DFT results

Task: estimate the r2SCAN+U+rVV10 result for KNaFe2Br8 in P-3.
Answer: mean atomic volume 31.7 Å^3/atom